Calculated properties

Q: What does r2SCAN+rVV10 give for NaMg$_{4}$Ti in #51?
A: The volume is 22.4 Å³ per atom.

Q: What does r2SCAN+rVV10 give for RbAlTiO$_{4}$ in #2?
A: The volume is 12.8 Å³ per atom.